At the r2SCAN+rVV10 level, a neutral Ga atom on Al's site in H-covered AlN(000-1) (H on three top atoms in four, 1.00 nm² cell) (remark: this method missed its lab check) shows a segregation energy from the sixth atomic layer to the second atomic layer (negative if favourable) of -0.06 eV and a segregation energy from the sixth atomic layer to the fourth atomic layer (negative if favourable) of -0.01 eV.

At the RPBE//r2SCAN+rVV10 level, a neutral Sb atom on N's site in AlN(0001) under H coverage (three in four outer atoms covered by H, A = 1.00 nm²) (remark: r2SCAN+rVV10 missed its lab check; includes a rearrangement of the surface; other bonds change too) shows a segregation energy from the sixth atomic layer to the second atomic layer (negative if favourable) of -6.47 eV.